DFT results

compound; space group; system; theory; remark; result
zinc-blende SiGe; F-43m, cubic; Mn(Si), an ordered alloy, in its lowest form at each charge; HSE06; not checked against measurements; triply degenerate eigenvalue of the elastic dipole tensor (q = -2, EF = Ev, > 0 for dilatation of the crystal) 4.7 eV
diamond cubic Si; Fd-3m, cubic; Na(i), in its lowest form at each charge; r2SCAN; -; triply degenerate eigenvalue of the elastic dipole tensor (q = +1, EF = Ev, > 0 for dilatation of the crystal) 9.0 eV
β-NiAl; -; Sb(Al); RPBE; not checked against measurements; elastic dipole P, with Pij = P δij (positive for expansion of the host) 7.9 eV
B2 RuAl; Pm-3m; Zn on Ru's site; r2SCAN; not checked against measurements; elastic dipole P, with Pij = P δij (positive for expansion of the host) 2.3 eV
diamond-cubic Ge; -; C(Ge), in its lowest form at each charge; r2SCAN; -; diagonal component of the isotropic elastic dipole tensor, P11 = P22 = P33 (charge state 0, positive for lattice expansion) -12.1 eV
MgO; Fm-3m; Nb on Mg's site, in its lowest form at each charge; HSE06; not checked against measurements; triply degenerate eigenvalue of the elastic dipole tensor (q = +3, EF = Ev, > 0 for dilatation of the crystal) 12.1 eV
3C-Ag; -; Zn(Ag); r2SCAN; the same calculation in PBEsol missed its lab check; elastic dipole P, with Pij = P δij (positive for expansion of the host) -2.0 eV
zinc-blende GaP; F-43m, cubic; Si(i), in the lowest form on its migration path; HSE06; "a rival form or path lies close; not checked against measurements"; triply degenerate eigenvalue of the elastic dipole tensor (q = +2, EF = Ev, > 0 for dilatation of the crystal) 11.9 eV
Pt; Fm-3m, cubic; Co(Pt); RPBE; the same calculation in PBEsol missed its lab check; elastic dipole P, with Pij = P δij (positive for expansion of the host) -4.8 eV
beta-SiC; -; Na(i), in the lowest form on its migration path; HSE06; not checked against measurements; triply degenerate eigenvalue of the elastic dipole tensor (q = +1, EF = Ev, > 0 for dilatation of the crystal) 20.5 eV
face-centered cubic Ir; -; B(i), in the lowest form on its migration path; r2SCAN; the same calculation in PBEsol missed its lab check; elastic dipole P, with Pij = P δij (positive for expansion of the host) 20.4 eV
bcc Nb; -; V(Nb); r2SCAN; the same calculation in PBEsol missed its lab check; elastic dipole P, with Pij = P δij (positive for expansion of the host) -8.9 eV
bcc W; -; Re(W); RPBE; the same calculation in PBEsol missed its lab check; elastic dipole P, with Pij = P δij (positive for expansion of the host) -2.1 eV
body-centered cubic Mo; -; Al(Mo); RPBE; the same calculation in PBEsol missed its lab check; elastic dipole P, with Pij = P δij (positive for expansion of the host) -1.9 eV
Rh; Fm-3m; Mn on Rh's site; RPBE; the same calculation in PBEsol missed its lab check; elastic dipole P, with Pij = P δij (positive for expansion of the host) -1.0 eV
fcc Cu; -; Zn(Cu); RPBE; the same calculation in PBEsol missed its lab check; elastic dipole P, with Pij = P δij (positive for expansion of the host) 1.7 eV
face-centered cubic Al; -; Li(Al); r2SCAN; the same calculation in PBEsol missed its lab check; elastic dipole P, with Pij = P δij (positive for expansion of the host) 0.0 eV
zinc-blende AlAs; F-43m; As on Al's site, in its lowest form at each charge; HSE06; not checked against measurements; triply degenerate eigenvalue of the elastic dipole tensor (q = +2, EF = Ev, > 0 for dilatation of the crystal) 1.2 eV
cubic ZrN; -; F(i), in the lowest form on its migration path; r2SCAN; not checked against measurements; elastic dipole P, with Pij = P δij (positive for expansion of the host) 18.3 eV
bcc Ta; -; Ti(Ta); RPBE; the same calculation in PBEsol missed its lab check; elastic dipole P, with Pij = P δij (positive for expansion of the host) -1.2 eV
L12 Al3Sc; Pm-3m, cubic; Nb(Sc); RPBE; not checked against measurements; elastic dipole P, with Pij = P δij (positive for expansion of the host) -3.7 eV
Cu2O; Pn-3m; Cl on O's site, in its lowest form at each charge; HSE06; not checked against measurements; triply degenerate eigenvalue of the elastic dipole tensor (q = +1, EF = Ev, > 0 for dilatation of the crystal) 14.3 eV
zinc-blende ZnS; F-43m, cubic; F(i), in the lowest form on its migration path; r2SCAN; not checked against measurements; triply degenerate eigenvalue of the elastic dipole tensor (q = -1, EF = Ev, > 0 for dilatation of the crystal) 3.4 eV